DFT results

DD-PBE0 on HSE06 geometries run on silicon, scandium interstitial defect (Sc_{i}), charge +1, spin 1, about C3v symmetry, nucleus: Si with 4 Si at 2.31 to 2.44 Å and 1 Sc at 2.55 Å, 2.55 Å from the atom with the most spin (remark: the ground state is unsure) finished: Voronoi atomic spin population ρ = 0.051 electrons
PBEsol on HSE06 geometries run on 4H-silicon carbide, titanium interstitial defect (Ti_{i}), 4H polytype, charge 0, spin 1, about Cs symmetry, nucleus: Si with 4 C at 1.86 to 1.98 Å and 1 Ti at 2.45 Å, 2.45 Å from the atom with the most spin, mean of 2 alike (remark: the ground state is unsure) finished: Voronoi atomic spin population ρ = 0.074 electrons